At the SevenNet-l3i5 (machine-learned potential) level, intermetallic Ni₂Pd₄Cu₃In₃ in P3m1 shows a lowest optical phonon at the zone centre (negative if imaginary) of 21.09 cm⁻¹.

At the LC-ωPBE level, the strontium titanium tin oxide Sr₂Ti₂SnO₈ in C2/m shows a lowest optical phonon at the zone centre (negative if imaginary) of -43.73 cm⁻¹.

At the HISS level, the rubidium iridium sulfide RbIrS₂ in P3̄m1 shows a lowest optical phonon at the zone centre (negative if imaginary) of 72.34 cm⁻¹.

According to MACE-MPA-0 (machine-learned potential), Co3Al2 in R-3m has a lowest optical phonon at the zone centre (negative if imaginary) of 95.56 cm⁻¹.

At the GGA-PBEsol level, C3 N3 Nb2 W4 in P3m1 shows a lowest optical phonon at the zone centre (negative if imaginary) of 75.53 cm⁻¹.

At the PET-MAD-S 1.6 (machine-learned potential) level, S4 Se1 Sr3 Te1 Zn3 in C2 shows a lowest optical phonon at the zone centre (negative if imaginary) of 54.35 cm⁻¹.

According to GGA-PBEsol, ordered Ti₀.₅Hf₀.₅Mn₂ in P3̄m1 has a lowest optical phonon at the zone centre (negative if imaginary) of 98.52 cm⁻¹.

According to PET-OMat-S (machine-learned potential), the calcium silver germanide CaAgGe in P6₃/mmc has a lowest optical phonon at the zone centre (negative if imaginary) of -41.46 cm⁻¹.

According to MACE-MPA-0 (machine-learned potential), Hf3Pt in Pm-3n has a lowest optical phonon at the zone centre (negative if imaginary) of 16.13 cm⁻¹.

At the MACE-MPA-0 (machine-learned potential) level, CrPt5 in P4/mmm shows a lowest optical phonon at the zone centre (negative if imaginary) of 49.10 cm⁻¹.

At the CHGNet 0.3.0 (machine-learned potential) level, C1 Si7 in I4̄2m shows a lowest optical phonon at the zone centre (negative if imaginary) of 110.9 cm⁻¹.

According to PET-OMat-S (machine-learned potential), intermetallic PtCo₃Ni in R3m has a lowest optical phonon at the zone centre (negative if imaginary) of 65.89 cm⁻¹.